## Ag2 Cu1 Mo2 (I4mm)
EAM (force field) results
remark: doubtful: it relaxed to a cell whose proportions differ from the given one's by over 8%
mean atomic volume: 16.4 A^3/atom